Simulation summary

| crystal | space group | case | theory | result |
|---|---|---|---|---|
| Nb2SnB | P63/mmc | - | PBEsol | e-ph-limited resistivity at 300 K, minimised over current direction 16.76 μΩ-cm; maximum-to-minimum directional resistivity ratio 1.45; phonon contribution to the electrical resistivity at 77 K (Ziman formula) 2.42 μΩ-cm; relative temperature coefficient of the electron-phonon resistivity, d(ln ρ)/dT, at 300 K 0.394 % per K; Drude scattering time τ at 300 K 12.1 fs; plasma frequency (PBEsol) 4.65 eV |
| FeCo7 | P-6m2 | - | PBEsol | e-ph-limited resistivity at 300 K, minimised over current direction 3.70 μΩ-cm; average phonon-limited current spin polarization 91 %; magnitude of the mean spin polarization P of the phonon-limited conductivity 91 %; highest spin polarisation of the phonon-limited conductivity along any direction 93 % |
| RbAg2Au3 | Cmmm | - | r2SCAN | e-ph-limited resistivity at 300 K, minimised over current direction 6.66 μΩ-cm; maximum-to-minimum directional resistivity ratio 3.59; electrical resistivity due to phonon scattering at 77 K, calculated with Ziman's formula and the r2SCAN functional 2.68 μΩ-cm; temperature coefficient of the phonon-limited resistivity at 300 K in r2SCAN 0.339 % per K; Drude relaxation time at 300 K (r2SCAN) 14.8 fs; r2SCAN plasma frequency 5.30 eV |
| FeCoNi4 | C2/m | - | PBEsol | e-ph-limited resistivity at 300 K, minimised over current direction 2.02 μΩ-cm; average phonon-limited current spin polarization 90 %; magnitude of the mean spin polarization P of the phonon-limited conductivity 90 %; highest spin polarisation of the phonon-limited conductivity along any direction 94 % |
| MoN | P-6m2 | spin-orbit: if heavy | r2SCAN | e-ph-limited resistivity at 300 K, minimised over current direction 20.73 μΩ-cm; maximum-to-minimum directional resistivity ratio 4.27; electrical resistivity due to phonon scattering at 77 K in the Ziman approximation, using r2SCAN with any correction for spin-orbit interaction 3.13 μΩ-cm; (1/ρ)(dρ/dT) of the phonon-limited resistivity at 300 K in r2SCAN with any SOC correction 0.411 % per K; Drude relaxation time at 300 K (r2SCAN, with any spin-orbit correction) 4.9 fs; ωp (r2SCAN + SOC correction, if any) 5.98 eV |
| CmScRh2 | P4/mmm | - | PBEsol | e-ph-limited resistivity at 300 K, minimised over current direction 11.99 μΩ-cm; magnitude of the mean spin polarization P of the phonon-limited conductivity 0.00 %; highest spin polarisation of the phonon-limited conductivity along any direction 0.00 % |
| TiBeSi | P63/mmc | - | r2SCAN | e-ph-limited resistivity at 300 K, minimised over current direction 10.58 μΩ-cm; maximum-to-minimum directional resistivity ratio 1.42; electrical resistivity due to phonon scattering at 77 K, calculated with Ziman's formula and the r2SCAN functional 0.97 μΩ-cm; temperature coefficient of the phonon-limited resistivity at 300 K in r2SCAN 0.436 % per K; Drude relaxation time at 300 K (r2SCAN) 32.7 fs; r2SCAN plasma frequency 3.37 eV |
| Sc2CuN | P4/nmm | - | r2SCAN | e-ph-limited resistivity at 300 K, minimised over current direction 23.91 μΩ-cm |
| FeCoNi2 | P4/mmm | - | PBEsol | e-ph-limited resistivity at 300 K, minimised over current direction 2.07 μΩ-cm; average phonon-limited current spin polarization 91 %; magnitude of the mean spin polarization P of the phonon-limited conductivity 91 %; highest spin polarisation of the phonon-limited conductivity along any direction 94 % |
| ordered ScSe0.75S0.25 | P-3m1 | spin-orbit: if heavy | r2SCAN | e-ph-limited resistivity at 300 K, minimised over current direction 37.96 μΩ-cm; maximum-to-minimum directional resistivity ratio 2.88; electrical resistivity due to phonon scattering at 77 K in the Ziman approximation, using r2SCAN with any correction for spin-orbit interaction 6.36 μΩ-cm; (1/ρ)(dρ/dT) of the phonon-limited resistivity at 300 K in r2SCAN with any SOC correction 0.373 % per K; Drude relaxation time at 300 K (r2SCAN, with any spin-orbit correction) 15.4 fs; ωp (r2SCAN + SOC correction, if any) 2.56 eV |
| Fe2NiH | I4/mmm | - | PBEsol | e-ph-limited resistivity at 300 K, minimised over current direction 7.34 μΩ-cm; average phonon-limited current spin polarization 79 %; magnitude of the mean spin polarization P of the phonon-limited conductivity 79 %; highest spin polarisation of the phonon-limited conductivity along any direction 80 % |
| HfZrO | P31m | - | PBEsol | e-ph-limited resistivity at 300 K, minimised over current direction 25.53 μΩ-cm; maximum-to-minimum directional resistivity ratio 2.59; phonon contribution to the electrical resistivity at 77 K (Ziman formula) 5.87 μΩ-cm; relative temperature coefficient of the electron-phonon resistivity, d(ln ρ)/dT, at 300 K 0.384 % per K; Drude scattering time τ at 300 K 16.4 fs; plasma frequency (PBEsol) 2.63 eV |
| Mo5N4 | R-3m | spin-orbit: if heavy | r2SCAN | e-ph-limited resistivity at 300 K, minimised over current direction 33.80 μΩ-cm; maximum-to-minimum directional resistivity ratio 2.18; electrical resistivity due to phonon scattering at 77 K in the Ziman approximation, using r2SCAN with any correction for spin-orbit interaction 5.84 μΩ-cm; (1/ρ)(dρ/dT) of the phonon-limited resistivity at 300 K in r2SCAN with any SOC correction 0.389 % per K; Drude relaxation time at 300 K (r2SCAN, with any spin-orbit correction) 4.6 fs; ωp (r2SCAN + SOC correction, if any) 5.08 eV |
| Rb5O | P4/mbm | - | PBEsol | e-ph-limited resistivity at 300 K, minimised over current direction 9.47 μΩ-cm; maximum-to-minimum directional resistivity ratio 3.23; phonon contribution to the electrical resistivity at 77 K (Ziman formula) 3.94 μΩ-cm; relative temperature coefficient of the electron-phonon resistivity, d(ln ρ)/dT, at 300 K 0.343 % per K; Drude scattering time τ at 300 K 43.0 fs; plasma frequency (PBEsol) 2.55 eV |
| V3GeC | Cmcm | - | r2SCAN | e-ph-limited resistivity at 300 K, minimised over current direction 31.16 μΩ-cm |
| PmMg2Cu4Ge4 | I4/mmm | - | r2SCAN | e-ph-limited resistivity at 300 K, minimised over current direction 11.22 μΩ-cm; maximum-to-minimum directional resistivity ratio 2.09; electrical resistivity due to phonon scattering at 77 K, calculated with Ziman's formula and the r2SCAN functional 2.31 μΩ-cm; temperature coefficient of the phonon-limited resistivity at 300 K in r2SCAN 0.358 % per K; Drude relaxation time at 300 K (r2SCAN) 14.3 fs; r2SCAN plasma frequency 5.02 eV |
| LiRu7Rh4 | P-6m2 | spin-orbit: if heavy | r2SCAN | e-ph-limited resistivity at 300 K, minimised over current direction 7.57 μΩ-cm; maximum-to-minimum directional resistivity ratio 8.84; electrical resistivity due to phonon scattering at 77 K in the Ziman approximation, using r2SCAN with any correction for spin-orbit interaction 1.24 μΩ-cm; (1/ρ)(dρ/dT) of the phonon-limited resistivity at 300 K in r2SCAN with any SOC correction 0.378 % per K; Drude relaxation time at 300 K (r2SCAN, with any spin-orbit correction) 10.3 fs; ωp (r2SCAN + SOC correction, if any) 6.66 eV |
| ScMgAu2 | Fm-3m | - | PBEsol | e-ph-limited resistivity at 300 K, minimised over current direction 12.67 μΩ-cm; maximum-to-minimum directional resistivity ratio 1.00; phonon contribution to the electrical resistivity at 77 K (Ziman formula) 2.72 μΩ-cm; relative temperature coefficient of the electron-phonon resistivity, d(ln ρ)/dT, at 300 K 0.345 % per K; Drude scattering time τ at 300 K 9.0 fs; plasma frequency (PBEsol) 6.55 eV |
| Sc2CBr | R-3m | spin-orbit: if heavy | r2SCAN | e-ph-limited resistivity at 300 K, minimised over current direction 36.13 μΩ-cm; maximum-to-minimum directional resistivity ratio 11.77; electrical resistivity due to phonon scattering at 77 K in the Ziman approximation, using r2SCAN with any correction for spin-orbit interaction 3.71 μΩ-cm; (1/ρ)(dρ/dT) of the phonon-limited resistivity at 300 K in r2SCAN with any SOC correction 0.440 % per K; Drude relaxation time at 300 K (r2SCAN, with any spin-orbit correction) 9.6 fs; ωp (r2SCAN + SOC correction, if any) 3.13 eV |
| NaMn2Ge2 | I4/mmm | - | PBEsol | e-ph-limited resistivity at 300 K, minimised over current direction 32.88 μΩ-cm; magnitude of the mean spin polarization P of the phonon-limited conductivity 0.00 %; highest spin polarisation of the phonon-limited conductivity along any direction 0.00 % |
| LiZn3 | R32 | - | r2SCAN | e-ph-limited resistivity at 300 K, minimised over current direction 8.33 μΩ-cm; maximum-to-minimum directional resistivity ratio 1.33; electrical resistivity due to phonon scattering at 77 K, calculated with Ziman's formula and the r2SCAN functional 1.86 μΩ-cm; temperature coefficient of the phonon-limited resistivity at 300 K in r2SCAN 0.357 % per K; Drude relaxation time at 300 K (r2SCAN) 10.3 fs; r2SCAN plasma frequency 6.89 eV |
| 211 MAX phase Ti2AlC | - | - | PBEsol | e-ph-limited resistivity at 300 K, minimised over current direction 8.38 μΩ-cm; maximum-to-minimum directional resistivity ratio 4.10; phonon contribution to the electrical resistivity at 77 K (Ziman formula) 0.67 μΩ-cm; relative temperature coefficient of the electron-phonon resistivity, d(ln ρ)/dT, at 300 K 0.448 % per K; Drude scattering time τ at 300 K 30.1 fs; plasma frequency (PBEsol) 3.81 eV |
| Sc2Au3Al5 | Cmc21 | - | r2SCAN | e-ph-limited resistivity at 300 K, minimised over current direction 13.03 μΩ-cm |
| FeNi6Cu | Fm-3m | - | PBEsol | e-ph-limited resistivity at 300 K, minimised over current direction 2.20 μΩ-cm; average phonon-limited current spin polarization 88 %; magnitude of the mean spin polarization P of the phonon-limited conductivity 88 %; highest spin polarisation of the phonon-limited conductivity along any direction 88 % |